{"compound": "HfSnO4(010) surface", "space_group": "Cmmm, no. 65", "system": "film thickness 3.4 Å", "method": "DFT-PBE", "nearest-neighbor distance averaged over all atoms [Å]": 2.053, "film thickness measured between the outermost atomic centers [Å]": 2.621, "smallest interatomic separation [Å]": 2.029}
{"compound": "AuCu5", "space_group": "P2/m", "system": "(001) surface, 19.3 Å film", "method": "DFT-PBE", "nearest-neighbor distance averaged over all atoms [Å]": 2.575, "film thickness measured between the outermost atomic centers [Å]": 17.19, "smallest interatomic separation [Å]": 2.533}
{"compound": "lithium niobite(11-20) surface", "space_group": "P63/mmc, no. 194", "system": "film thickness 4.4 Å", "method": "DFT-PBE", "nearest-neighbor distance averaged over all atoms [Å]": 1.940, "film thickness measured between the outermost atomic centers [Å]": 2.948, "smallest interatomic separation [Å]": 1.909}
{"compound": "face-centered cubic lithium(001) surface", "system": "film thickness 8.6 Å", "method": "DFT-PBEsol", "nearest-neighbor distance averaged over all atoms [Å]": 3.048, "film thickness measured between the outermost atomic centers [Å]": 6.532, "smallest interatomic separation [Å]": 3.048}
{"compound": "ordered Hf0.5Ti0.5O2(010) surface", "space_group": "P2/c, no. 13", "system": "film thickness 11.2 Å", "method": "DFT-PBE", "nearest-neighbor distance averaged over all atoms [Å]": 1.892, "film thickness measured between the outermost atomic centers [Å]": 9.749, "smallest interatomic separation [Å]": 1.836}
{"compound": "GaAlPSb", "space_group": "P3m1", "system": "(11-20) surface, 6.1 Å film", "method": "DFT-PBEsol", "nearest-neighbor distance averaged over all atoms [Å]": 2.421, "film thickness measured between the outermost atomic centers [Å]": 4.896, "smallest interatomic separation [Å]": 2.322}
{"compound": "rutile vanadium dioxide(001) surface", "space_group": "P42/mnm, no. 136", "system": "film thickness 5.6 Å", "method": "DFT-PBEsol", "nearest-neighbor distance averaged over all atoms [Å]": 1.773, "film thickness measured between the outermost atomic centers [Å]": 4.415, "smallest interatomic separation [Å]": 1.738}
{"compound": "Ti2CN(110) surface", "space_group": "P4/mmm, no. 123", "system": "film thickness 4.2 Å", "method": "DFT-PBEsol", "nearest-neighbor distance averaged over all atoms [Å]": 2.056, "film thickness measured between the outermost atomic centers [Å]": 2.205, "smallest interatomic separation [Å]": 2.021}